Ca4La3YZn4 (Cm) by DFT (r2SCAN) → mean distance from La to its 4 nearest neighbours 3.172 Å, mean distance from Y to its 4 nearest neighbours 3.054 Å
ScLaO3 (C2/c, no. 15) by DFT (PBEsol) → mean distance from La to its 4 nearest neighbours 2.433 Å
La5LuBi2O6 (Cm) by DFT (r2SCAN) → mean distance from La to its 4 nearest neighbours 2.437 Å, mean distance from Lu to its 4 nearest neighbours 2.250 Å
La2Y2TeSe3At4 (Cm, no. 8) by r²SCAN+D3(BJ) → mean distance from La to its 4 nearest neighbours 3.005 Å, mean distance from Y to its 4 nearest neighbours 2.907 Å
LaYO2BrI (Imm2, no. 44) by r²SCAN+D3(BJ) → mean distance from La to its 4 nearest neighbours 2.390 Å